DD-PBE0 on HSE06 geometries gives the Mg_Hf–S_O complex in monoclinic HfO2 (charge -1, spin 1/2, on the O site with 3 Hf at a mean 2.08 Å, about C1 symmetry, nucleus: Hf with 6 O at 2.09 to 2.22 Å and 1 S at 2.47 Å, 2.47 Å from the atom with the most spin) (remark: this charge is never the stable one; the isotropic part lacks core polarization) a Hf-177 isotropic HFCC of -14.2 MHz and a dipolar ¹⁷⁷Hf hyperfine coupling constant T (A∥ = a_iso + 2T) of -0.58 MHz.
DD-PBE0 on HSE06 geometries gives the C_O–W_Hf complex in hafnium zirconium oxide HfZrO4 (Pc, no. 7) (polar orthorhombic phase, Hf and Zr in alternate (001) planes, charge +1, spin 1/2, on the O site with 2 Hf and 1 Zr at a mean 2.11 Å, about C1 symmetry, nucleus: Hf with 6 O at 2.03 to 2.23 Å and 1 C at 2.36 Å, 2.36 Å from the atom with the most spin) (remark: hardly checked against measurements for such a metal; this charge is never the stable one; the isotropic part lacks core polarization) a Hf-177 isotropic HFCC of -10.1 MHz and a dipolar ¹⁷⁷Hf hyperfine coupling constant T (A∥ = a_iso + 2T) of -0.46 MHz.